formula & symmetry & case & functional & remark & result \\
\hline
copper & Fm$\bar{3}$m, No. 225 & Mn_Cu at the ISF on the (111) plane & r²SCAN & not checked against measurements & segregation energy at the site closest to the fault plane (negative = bound) -0.014 eV \\
(C, O)-codoped wurtzite Al$_{0.67}$Sc$_{0.33}$N (4.17% and 4.17% of anion sites, respectively) & - & fully relaxed, single Al$_{32}$Sc$_{16}$C$_2$N$_{44}$O$_2$ SQS, single domain & HSE & not checked against measurements & e$_{33}$ 2.63 C/m2; e$_{31}$ -0.74 C/m2; e$_{15}$ -0.23 C/m2; e$_{31}$,eff of a substrate-clamped thin film -2.38 C/m2 \\
Rh(111) (clean surface) & - & C atom (bonded to 3 H and C; one of 2 alike) of intact adsorbed Ru(EtCp)2, 1.01 nm⁻² coverage & r²SCAN+rVV10 & partly dissociated, with a bond stretched by over 18% & minimum C–H bond length 1.09 Å; maximum bond distance r$_{max}$(C–H) 1.10 Å; C–C bond length 1.52 Å; height along the surface normal, measured from the adsorbate-free slab's topmost heavy atom 3.3 Å \\
Ni(dmap) adsorbed on Si-terminated NiSi2(111) & - & dmap: 1-dimethylamino-2-propoxide & rev-vdW-DF2 & - & shortest Ni–Si bond length between adsorbate and surface 2.24 Å; nearest-neighbour distance from adsorbate Ni to surface Ni 2.60 Å; shortest O–Si bond length between adsorbate and surface 1.67 Å; d(C–C) in the adsorbate 1.53 Å; d_C–O of the adsorbed species 1.43 Å; d_Ni–N of the adsorbed species 2.08 Å \\
elemental ruthenium & P6$_3$/mmc, No. 194 & C diffusing interstitially, parallel to [001], where diffusion is fastest & RPBE + harmonic transition-state theory on rescaled r²SCAN geometries and vibrations & the same calculation in r2SCAN missed its lab check on diffusivities & log10 of the diffusion coefficient in m²/s at 100 °C -25.4; log10 of the diffusion coefficient in m²/s at 400 °C -16.8; log10 of the diffusion coefficient in m²/s at 800 °C -12.8; Arrhenius activation energy E$_a$ of diffusion at 400 °C 1.43 eV; log10 D$_0$ (D$_0$ in m²/s, T = 400 °C) -6.1 \\
Mo(321) surface with adsorbed Mo(N(CH$_3$)$_2$) & - & - & RPBE//rev-vdW-DF2 & the same calculation in rev-vdW-DF2 missed its lab check & formation energy ΔE$_f$ with respect to solid molybdenum and gaseous CH$_4$, NH$_3$ and H$_2$ 1.96 eV \\
perovskite SrTiO3 with 1 Sc for Ti and 1 F for O in 8 formula units & - & lowest arrangement found, stress-free, space group Cm, pseudocubic axes a ≤ b ≤ c, single domain at 0 K and fixed strain & r²SCAN+rVV10 with PBEsol's Born charges and ε∞ & this method missed its lab check; seems to include a switch that may be irreversible; the cell is polar, so this may be a frozen ferroelectric's response; omits the quantum motion that keeps real SrTiO3 non-polar & large-signal permittivity along b over ±1 MV/cm 185; induced polarization along b at 1 MV/cm (stiffer sense) 11.57 μC cm⁻²; charged energy density for a b-axis field of 1 MV/cm with the dielectrically stiffer polarity 4.43 J/cm³; b-axis polarization induced by a 1 MV/cm field of the softer polarity 20.98 μC cm⁻²; dielectric energy density at 1 MV/cm applied in the more easily polarised sense of the b axis 5.46 J/cm³ \\
polar o-HfO$_2$ with 3.12% of the cations replaced by Cd and 1.56% of the O sites left vacant as compensation & - & zero stress, single Hf$_{31}$CdO$_{63}$ SQS, lowest-energy unconstrained switching path found, 32 f.u. reversed & r²SCAN+rVV10 & not checked against measurements & activation barrier for ferroelectric switching 54.6 meV per formula unit \\